## hafnium monocarbide [Fm-3m, No. 225], dissolved Zn, chemical-potential range limited by precipitation of the pure elements or by vacancies forming spontaneously, without other compounds as competing phases
RPBE on r2SCAN geometries results
remark: the same calculation in r2SCAN missed its lab check
equilibrium activation energy of diffusion by Hf vacancies, from its most stable site (Hf-rich): 12.99 eV
equilibrium activation energy of diffusion by C vacancies, from its most stable site (Hf-rich): 3.36 eV
equilibrium activation energy of diffusion by Hf vacancies, from its most stable site (C-rich): 9.63 eV
equilibrium activation energy of diffusion by C vacancies, from its most stable site (C-rich): 4.48 eV